Simulation summary

Crystal, Symmetry, System, Theory, Remark, Result
rock salt magnesia, -, "uniaxial [111] strain of -2.4%, laterally clamped", PBE+D3(BJ), -, strain energy E_s 6.281 meV atom⁻¹; uniaxial stress (tension positive) -8.707 GPa
Sc2GaAlO6, Cm, "+3.6% biaxial strain in the (100) plane, other dimensions held", PET-OMat-S (machine-learned potential), -, strain energy E_s 26.04 meV atom⁻¹; half-trace of the in-plane stress tensor (compression negative) 9.445 GPa
Al2PAs, "R3m, #160", (0001) plane strained biaxially by +0.5%, GFN1-xTB (tight binding), -, strain energy E_s 0.485 meV atom⁻¹; half-trace of the in-plane stress tensor (compression negative) 0.717 GPa
MgCdTe2, P4/mmm, -1.5% uniaxial strain along [001], PET-OMAD-S (machine-learned potential), -, strain energy E_s 1.909 meV atom⁻¹; uniaxial stress (tension positive) -1.591 GPa
HfZrSe4, "C2/m, #12", (100) plane strained biaxially by +1%, PBE+D3(BJ), -, strain energy E_s 2.021 meV atom⁻¹; half-trace of the in-plane stress tensor (compression negative) 1.309 GPa
kesterite Cu2ZnSnSe4, I-4, +1% biaxial strain in the (001) plane, DFT (PBEsol), -, strain energy E_s 0.632 meV atom⁻¹; half-trace of the in-plane stress tensor (compression negative) 0.632 GPa
InGaAlSb3, "P3m1, #156", "uniaxial [1-100] strain of +2%, laterally clamped", DFT (PBEsol), -, strain energy E_s 2.767 meV atom⁻¹; uniaxial stress (tension positive) 1.612 GPa
silicon dioxide, "I4_1/amd, #141", under uniaxial strain of -2.4% in the [100] direction, DFT (PBE), -, strain energy E_s 6.814 meV atom⁻¹; uniaxial stress (tension positive) -10.13 GPa
PNbS4, I-4, -2% biaxial strain in the (001) plane, DFT (PBE), -, strain energy E_s 0.816 meV atom⁻¹; half-trace of the in-plane stress tensor (compression negative) -0.232 GPa
BaSr2Ti3O9, "Cmmm, #65", (001) plane strained biaxially by +1%, DFT (PBEsol), -, strain energy E_s 2.504 meV atom⁻¹; half-trace of the in-plane stress tensor (compression negative) 3.582 GPa
WMoTe4, -, "2D form, +3% uniaxial strain along the shortest lattice vector", Stillinger-Weber (force field), -, strain energy E_s 8.185 meV atom⁻¹; uniaxial stress (tension positive) 2.336 N/m
Hf3TiSe8, -, "sheet, -0.5% uniaxial strain in its plane, at right angles to a shortest lattice vector", PET-OMat-S (machine-learned potential), -, strain energy E_s 0.169 meV atom⁻¹; uniaxial stress (tension positive) -0.293 N/m
LiH, Fm-3m, +1.5% uniaxial strain along [110], MACE-MPA-0 (machine-learned potential), -, strain energy E_s 0.519 meV atom⁻¹; uniaxial stress (tension positive) 1.373 GPa
Pb4S3Se, "Pmmm, #47", "(001)-plane biaxial strain: -3.6%, cell clamped out of plane", PET-OMat-S (machine-learned potential), -, strain energy E_s 28.09 meV atom⁻¹; half-trace of the in-plane stress tensor (compression negative) -4.927 GPa
CdZnSeS, "Pmm2, #25", (001) plane strained biaxially by -2%, PBE+D4, -, strain energy E_s 3.658 meV atom⁻¹; half-trace of the in-plane stress tensor (compression negative) -1.234 GPa
GaAl3As4, Amm2, -2.4% biaxial strain in the (100) plane, PET-MAD-S 1.6 (machine-learned potential), -, strain energy E_s 12.14 meV atom⁻¹; half-trace of the in-plane stress tensor (compression negative) -3.637 GPa
AlBNAs, "P-6m2, #187", (0001) plane strained biaxially by +0.5%, PBE+D3(BJ), -, strain energy E_s 1.235 meV atom⁻¹; half-trace of the in-plane stress tensor (compression negative) 2.643 GPa
tetragonal hafnia, -, (001) plane strained biaxially by -1%, DFT (PBE), -, strain energy E_s 4.210 meV atom⁻¹; half-trace of the in-plane stress tensor (compression negative) -5.812 GPa
tetragonal PTO, "P4mm, #99", (110) plane strained biaxially by -1.2%, vdW-DF-cx, doubtful: it includes the strain energy of another functional's geometry, strain energy E_s -4.882 meV atom⁻¹
InGaAl2O6, "R3, #146", under uniaxial strain of +0.8% in the [0001] direction, DFT (PBE), -, strain energy E_s 0.493 meV atom⁻¹; uniaxial stress (tension positive) 2.197 GPa
SnPt4Se10, -, "2D form, ε_biax = +2% in plane", GFN1-xTB (tight binding), -, "strain energy E_s 7.085 meV atom⁻¹; average in-plane stress σ_2D (+ tensile, − compressive) 1.392 N/m"
Cd2Zn6SeS5Te2, "Cmm2, #35", (001) plane strained biaxially by -1%, PET-OMAD-S (machine-learned potential), -, strain energy E_s 0.910 meV atom⁻¹; half-trace of the in-plane stress tensor (compression negative) -0.661 GPa
VWN2, "Pmm2, #25", (001) plane strained biaxially by +2.4%, SevenNet-l3i5 (machine-learned potential), -, strain energy E_s 19.86 meV atom⁻¹; half-trace of the in-plane stress tensor (compression negative) 13.05 GPa
LiCdPO4, "I-4, #82", "(110)-plane biaxial strain: +1.6%, cell clamped out of plane", DFT (PBE), -, strain energy E_s 2.153 meV atom⁻¹; half-trace of the in-plane stress tensor (compression negative) 1.909 GPa